First-principles data

formula  symmetry  case  functional  remark  result  experiment
TiO2 (titanium dioxide)  No. 225  on the lattice of HfO2  rSCAN  -  hole mass (harmonic mean over directions) 0.574 m_e  unstrained TiO2 (anatase, I41/amd): hole mass 0.8 m_e (298 K)
BiSbTe3  No. 9  -  PET-MAD-S 1.6 (machine-learned potential)  -  bulk modulus 17 GPa  -
NbS2Cl2  C2/m  -1.6% uniaxial strain along [100]  GLLB-SC  -  mean electron mass 2.17 m_e  -
ordered GaSe0.5S0.5  No. 156  -  PBE+D3(BJ)  -  mean electron mass 0.17 m_e  -
Sr2PbSnO6  P4/mmm  -  r2SCAN  -  volume 14.3 Å³/atom  -
ordered TiSe0.5Te1.5  No. 11  -  optB88-vdW  -  density of states within about 0.4 eV of the Fermi level 0.517 states/eV per atom  -
Cd2Pt2RuCr  No. 160  -  PET-OMat-S (machine-learned potential)  -  bulk modulus 50 GPa  -
NbTiCrN3  No. 156  -3% biaxial strain in the (0001) plane  PET-OMat-S (machine-learned potential)  -  volume 9.5 Å³/atom  -
ordered HfGe0.5Si0.5O4  No. 82  -0.8% biaxial strain in the (001) plane  SevenNet-l3i5 (machine-learned potential)  -  energy relative to the unstrained cell 1.781 meV/atom; mean in-plane stress, positive in tension -3.502 GPa  -
ordered Ge0.25Si0.75O2  No. 143  +1.6% uniaxial strain along [0001]  rigid-ion Morse (force field)  -  energy relative to the unstrained cell 2.553 meV/atom; uniaxial stress, positive in tension 2.927 GPa  -
Sn3Zn2HgP6  No. 115  -  PET-MAD-S 1.6 (machine-learned potential)  -  elastic constant C44 48.75 GPa  -
Cs3RbCl4  P4/mmm  -  PET-OMat-S (machine-learned potential)  -  volume 36.0 Å³/atom  -
CuZr2Se4  No. 227  +1% biaxial strain in the (110) plane  PBEsol  -  density 5.893 g/cm³; mean distance to the nearest neighbour 2.455 Å; shortest distance from Se to its first shell of neighbours 2.358 Å; longest distance from Se to its first shell of neighbours 2.359 Å; strain normal to the (110) plane -1.145 %  -
Zn2CdSb2  No. 164  -  PBE  -  resistivity times mean free path, ρλ (along c) 27.01 10⁻¹⁶ Ω m²  -
ordered Hf0.5Ti0.5O2  No. 65  -  LDA  -  theoretical smallest direct gap 2.221 eV  -
ordered PbHf0.5Ti0.5O3  No. 123  -  HSEsol  -  theoretical smallest direct gap 2.755 eV  -
WVSe4  No. 65  -  MACE-MPA-0 (machine-learned potential)  -  energy of formation -0.33 eV/atom  -
NiPt2CoSi4  No. 6  -  revTPSS  doubtful: it includes the strain energy of another functional's geometry  energy of formation -0.67 eV/atom  -
LaAs  Fm-3m  on the lattice of LaSb  PBE  -  mean distance to the nearest neighbour 3.273 Å; mean distance from the As site to its 6 nearest neighbours 3.273 Å  -
AgNO2 (silver nitrite)  No. 44  +1.2% uniaxial strain along [100]  PET-MAD-S 1.6+D3(BJ) (machine-learned potential)  -  lowest optical phonon at the zone centre (negative if imaginary) 56.91 cm⁻¹  -
Bi2YGd  No. 166  -  PBEsol+U  -  mean Fermi velocity 6.770 10⁵ m/s; largest spin moment on one atom 7.094 μB  -
B5P3As2  No. 160  +3% uniaxial strain along [0001]  PET-OMAD-S (machine-learned potential)  -  energy relative to the unstrained cell 11.11 meV/atom; uniaxial stress, positive in tension 9.331 GPa  -
InGa3N2As2  Pm  +1.5% biaxial strain in the (001) plane  WC  -  density of states within about 0.2 eV of the Fermi level 0.105 states/eV per atom; energy relative to the unstrained cell 4.254 meV/atom; mean in-plane stress, positive in tension 2.494 GPa  -
Al2WTi  No. 47  -  PBEsol  -  energy of formation -0.22 eV/atom  -